DFT results

[r²SCAN] CaMg2RuH8 (P-3m1): nearest-neighbour bond length d(Ru–H) = 1.68 Å, nearest-neighbour bond length d(Mg–H) = 1.88 Å, nearest-neighbour bond length d(Ca–H) = 2.51 Å